Cd5ZnSeS3Te2 (Cm, #8), -3% isotropic strain within the (010) plane
functional: HSE06
lowest optical phonon at the zone centre (negative if imaginary): 33.96 cm⁻¹

ZrTiPd2Si4 (P4mm, #99)
functional: r²SCAN+SOC
formation energy: -0.58 eV/atom

TiRuRhSn (F-43m, #216)
functional: PBEsol
lowest optical phonon at the zone centre (negative if imaginary): 127.4 cm⁻¹

L21 TiPd2In
functional: PBEsol
lowest optical phonon at the zone centre (negative if imaginary): 86.99 cm⁻¹

CsIn2 (Imma, #74)
functional: PBEsol
remark: without LO-TO splitting
highest zone-center phonon frequency: 114 cm-1

Zr2SSe3 (Pm, #6)
functional: rVV10
formation energy: -1.41 eV/atom

MgAuZn2 (I4/mmm, #139)
functional: r2SCAN
remark: without LO-TO splitting
highest zone-center phonon frequency: 265 cm-1

potassium lanthanum sulfide (P6_3/mmc, #194)
functional: LDA
lowest optical phonon at the zone centre (negative if imaginary): 40.76 cm⁻¹